First-principles data

[DFT (LDA)] KBr2Cl (R-3m): mean electron mass = 0.88 m_e
[PET-OMat-S+D3(BJ) (machine-learned potential)] ScIn2N3 (P-3m1), -1.5% (0001) biaxial strain: mean lattice thermal conductivity at 300 K = 11.60 W/(m K), lattice thermal conductivity across the c axis at 300 K = 12.09 W/(m K), lattice thermal conductivity along the c axis at 300 K = 10.62 W/(m K), mean lattice thermal conductivity at 300 K with a single isotope of each element = 11.61 W/(m K)
[DFT-HSE06] Pb3ZnSeTe3 (Cm), on the lattice of Cd3ZnSeTe3: calculated band gap = 0.6 eV
[PBE0] MgCd4S5 (R3m): bulk modulus = 60 GPa
[DFT-HSE06] HfPbO4 (Pmmm): calculated band gap = 1.7 eV
[DFT-HSE06] ZrNbAl3Ga (R3m): density of states within about 0.4 eV of the Fermi level = 0.339 states/eV per atom, shear modulus (Hill average) = 97.68 GPa, Young's modulus (Hill average) = 236.5 GPa, highest zone-centre vibration of the computed cell = 495.7 cm⁻¹, energy of mixing from ZrNbAl4 and ZrNbGa4 in the F-43m structure = -26.43 meV/atom, Poisson's ratio (Hill average) = 0.210
[DFT-PBEsol] SrZnGa2O5 (C2): mean electron mass = 0.24 m_e
[DFT-r2SCAN] Al4La (I4/mmm): density of states within about 0.2 eV of the Fermi level = 0.476 states/eV per atom, Drude plasma energy (mean over directions) = 5.739 eV, resistivity times mean free path, ρλ (mean over directions) = 11.70 10⁻¹⁶ Ω m², resistivity times mean free path, ρλ (in the basal plane) = 13.42 10⁻¹⁶ Ω m², resistivity times mean free path, ρλ (along c) = 9.302 10⁻¹⁶ Ω m²